First-principles data

Formula	Case	Theory	Remark	Initial-state chemical shift of the Zn 1s binding energy from its mean in the defect-free film [eV]	Initial-state contribution to the Zn 1s binding energy shift, referenced to the same atom with no defect present [eV]
amorphous indium gallium zinc oxide with an atomic ratio of In:Ga:Zn = 1:2:1	Zn atom (bonded to 4 O; 3.92 Å from the defect) at an O vacancy (charge +2; the missing O was bonded to 1 In, 1 Ga and 1 Zn; nearest metals Zn at 2.5 Å, In at 2.8 Å, Ga at 2.9 Å, Ga at 3.2 Å and Zn at 3.3 Å)	r2SCAN meta-GGA	not checked against measurements; a learned potential made the glass; without the cell's charged background, about 0.2 eV higher per unit of positive charge; with the core hole its sign may differ	-0.32	-0.12